Simulation summary

Crystal; Symmetry; Case; Theory; Remark; Result
BaHfN2; P4/nmm; -; ensemble Monte Carlo (on r²SCAN's valleys corrected by HSE06); -; "average electron velocity over the first 50 nm at 100 kV/cm 1.14 10⁷ cm/s; electron drift velocity under an applied field of 100 kV/cm 1.19 10⁷ cm/s"
In2Te2Se; Cc; bands: hse06, direction: fastest, kelvin: 300, field: 100, length: 50, height: 0.79; ensemble Monte Carlo (on r²SCAN's valleys corrected by HSE06, with an input set by hand); with an input chosen by hand; "average electron velocity over the first 50 nm at 100 kV/cm 2.90 10⁷ cm/s; μe along the field (Monte Carlo) 610 cm2/V·s"
NaSrAs; P-62m; -; ensemble Monte Carlo (on r²SCAN's valleys corrected by HSE06); -; "average electron velocity over the first 50 nm at 100 kV/cm 2.51 10⁷ cm/s; electron drift velocity under an applied field of 100 kV/cm 0.77 10⁷ cm/s"
Cu2AlBS4; I-4; -; ensemble Monte Carlo (on r²SCAN's valleys corrected by HSE06); -; "average electron velocity over the first 50 nm at 100 kV/cm 1.43 10⁷ cm/s; electron drift velocity under an applied field of 100 kV/cm 1.29 10⁷ cm/s"
CaBi2Se4; R-3m; -; ensemble Monte Carlo (on r²SCAN's valleys corrected by HSE06); -; "average electron velocity over the first 50 nm at 100 kV/cm 0.83 10⁷ cm/s; electron drift velocity under an applied field of 100 kV/cm 0.68 10⁷ cm/s"
AgCuAl2S4; I-42m; -; ensemble Monte Carlo (on r²SCAN's valleys corrected by HSE06); -; "average electron velocity over the first 50 nm at 100 kV/cm 2.02 10⁷ cm/s; electron drift velocity under an applied field of 100 kV/cm 1.70 10⁷ cm/s"
stannite Cu2CdGeS4; -; -; ensemble Monte Carlo (on r²SCAN's valleys corrected by HSE06); -; "average electron velocity over the first 50 nm at 100 kV/cm 2.79 10⁷ cm/s; electron drift velocity under an applied field of 100 kV/cm 0.90 10⁷ cm/s"
Ag2CdSiS4; I-42m; -; ensemble Monte Carlo (on r²SCAN's valleys corrected by HSE06); -; "average electron velocity over the first 50 nm at 100 kV/cm 2.08 10⁷ cm/s; electron drift velocity under an applied field of 100 kV/cm 1.55 10⁷ cm/s"
Zn2GeS4; I-42m; -; ensemble Monte Carlo (on r²SCAN's valleys corrected by HSE06); -; "average electron velocity over the first 50 nm at 100 kV/cm 1.19 10⁷ cm/s; electron drift velocity under an applied field of 100 kV/cm 1.10 10⁷ cm/s"
CsYZnTe3; Cmcm; -; ensemble Monte Carlo (on r²SCAN's valleys corrected by HSE06); with couplings borrowed from higher states; "average electron velocity over the first 50 nm at 100 kV/cm 1.05 10⁷ cm/s; electron drift velocity under an applied field of 100 kV/cm 0.90 10⁷ cm/s"
CaAl2Si2-type BaCd2As2; P-3m1; bands: r2scan, direction: fastest, kelvin: 300, field: 100, length: 50; Monte Carlo on r²SCAN's valleys; with couplings borrowed from higher states; "average electron velocity over the first 50 nm at 100 kV/cm 3.53 10⁷ cm/s; μe along the field (Monte Carlo) 870 cm2/V·s"
MgZn2S3; Cmc21; -; ensemble Monte Carlo (on r²SCAN's valleys corrected by HSE06); -; "average electron velocity over the first 50 nm at 100 kV/cm 1.793 10⁷ cm/s; electron drift velocity under an applied field of 100 kV/cm 1.79 10⁷ cm/s"
ZnAl2GeN4; Pmn21; bands: hse06, direction: fastest, kelvin: 300, field: 100, length: 50; ensemble Monte Carlo (on r²SCAN's valleys corrected by HSE06); -; "average electron velocity over the first 50 nm at 100 kV/cm 1.80 10⁷ cm/s; μe along the field (Monte Carlo) 1000 cm2/V·s"
AlGeSe3; P-31m; -; ensemble Monte Carlo (on r²SCAN's valleys corrected by HSE06); -; "average electron velocity over the first 50 nm at 100 kV/cm 2.02 10⁷ cm/s; electron drift velocity under an applied field of 100 kV/cm 0.95 10⁷ cm/s"
LiBS2; I-42d; bands: hse06, direction: fastest, kelvin: 300, field: 100, length: 50, alpha: 0.34; ensemble Monte Carlo (on r²SCAN's valleys corrected by HSE06, with an input set by hand); with an input chosen by hand; "average electron velocity over the first 50 nm at 100 kV/cm 1.40 10⁷ cm/s; μe along the field (Monte Carlo) 370 cm2/V·s"
SbSiTe3; R-3; -; ensemble Monte Carlo (on r²SCAN's valleys corrected by HSE06); -; "average electron velocity over the first 50 nm at 100 kV/cm 0.84 10⁷ cm/s; electron drift velocity under an applied field of 100 kV/cm 0.36 10⁷ cm/s"
chalcopyrite AgGaSe2; I-42d; bands: hse06, direction: fastest, kelvin: 300, field: 100, length: 50, mass: 0.14, screening: 0.04; ensemble Monte Carlo (on r²SCAN's valleys corrected by HSE06, with an input set by hand); with an input chosen by hand; "average electron velocity over the first 50 nm at 100 kV/cm 2.87 10⁷ cm/s; μe along the field (Monte Carlo) 730 cm2/V·s"
chalcopyrite CuAlS2; I-42d; bands: hse06, direction: fastest, kelvin: 300, field: 100, length: 50, height: 0.83; ensemble Monte Carlo (on r²SCAN's valleys corrected by HSE06, with an input set by hand); with an input chosen by hand; "average electron velocity over the first 50 nm at 100 kV/cm 1.49 10⁷ cm/s; μe along the field (Monte Carlo) 450 cm2/V·s"
MgCdSn2As4; I-4; bands: hse06, direction: fastest, kelvin: 300, field: 100, length: 50, height: 0.42; ensemble Monte Carlo (on r²SCAN's valleys corrected by HSE06, with an input set by hand); with an input chosen by hand; "average electron velocity over the first 50 nm at 100 kV/cm 5.09 10⁷ cm/s; μe along the field (Monte Carlo) 8500 cm2/V·s"
ZnAlAsS; I212121; bands: hse06, direction: fastest, kelvin: 300, field: 100, length: 50; ensemble Monte Carlo (on r²SCAN's valleys corrected by HSE06); -; "average electron velocity over the first 50 nm at 100 kV/cm 1.80 10⁷ cm/s; μe along the field (Monte Carlo) 400 cm2/V·s"
LaYTe3; Cmcm; bands: hse06, direction: fastest, kelvin: 300, field: 100, length: 50, height: 0.2; ensemble Monte Carlo (on r²SCAN's valleys corrected by HSE06, with an input set by hand); with an input chosen by hand; "average electron velocity over the first 50 nm at 100 kV/cm 0.58 10⁷ cm/s; μe along the field (Monte Carlo) 120 cm2/V·s"
ordered Cd0.2Zn0.8Se; I-4; bands: hse06, direction: fastest, kelvin: 300, field: 100, length: 50; ensemble Monte Carlo (on r²SCAN's valleys corrected by HSE06); -; "average electron velocity over the first 50 nm at 100 kV/cm 3.49 10⁷ cm/s; μe along the field (Monte Carlo) 900 cm2/V·s"
Ag2HgGeSeS3; Cm; -; ensemble Monte Carlo (on r²SCAN's valleys corrected by HSE06); with imaginary phonons left out; "average electron velocity over the first 50 nm at 100 kV/cm 3.26 10⁷ cm/s; electron drift velocity under an applied field of 100 kV/cm 0.89 10⁷ cm/s"
AgZn2GaS4; I-42m; -; ensemble Monte Carlo (on r²SCAN's valleys corrected by HSE06); -; "average electron velocity over the first 50 nm at 100 kV/cm 2.34 10⁷ cm/s; electron drift velocity under an applied field of 100 kV/cm 1.48 10⁷ cm/s"